DFT (r2SCAN) run on Au₃BiTe₄ (space group C2/m, #12) finished: V/N = 27.7 Å3/atom